First-principles data

## WMoSe₄, nanosheet
PBE results
ionization energy: 5.21 eV

## GaTe, nanosheet, uniaxial strain εyy = +6%, y in-plane and ⊥ shortest lattice vector
PBE results
ionization energy: 5.25 eV

## Hf₄P₂TeSe₃Cl₂, nanosheet
HSE06@PBE results
remark: doubtful: the step to a band edge, which was taken from another method's bands, may not hold here
ionization energy: 5.03 eV

## GeBiSbTe₄, nanosheet
WC results
remark: doubtful
ionization energy: 4.64 eV

## HgPSeS₂, nanosheet, lattice fixed to that of HgSbSeS₂
PBE results
ionization energy: 6.11 eV

## Ga2BiSb3Te9, sheet, on the lattice of InGa2Sb3Te9
PBEsol results
remark: doubtful
ionization energy: 4.95 eV

## WMoS₄, nanosheet, under an in-plane biaxial strain of +1.5%
HSE06 results
ionization energy: 6.32 eV

## ZrNCl, nanosheet, under an in-plane biaxial strain of +2.4%
WC results
ionization energy: 6.45 eV

## InGaSe₂, nanosheet
PBE results
remark: doubtful
ionization energy: 5.93 eV

## Pb₂SSe, nanosheet
HSE06 results
remark: doubtful
ionization energy: 4.75 eV

## ZrO₂, nanosheet
LDA results
ionization energy: 8.17 eV

## TiSSe, sheet, on the lattice of SnSSe
WC results
ionization energy: 5.97 eV